{"formula": "Au2GaSi2", "sg": "P21/m", "xc": "r2SCAN", "calculated band gap [eV]": 0.00}
{"formula": "NbAuSn2", "sg": "P6/mmm, No. 191", "xc": "r2SCAN", "calculated band gap [eV]": 0.00}